{"compound": "gaseous BCl3(NH3)", "system": "name: amminetrichloroboron", "method": "binary-encounter-Bethe (BEB) theory on G0W0 levels//ωB97X-D3(BJ)", "remark": "this method missed its lab check", "σ_max (total electron-impact ionization) [Å²]": 15.6}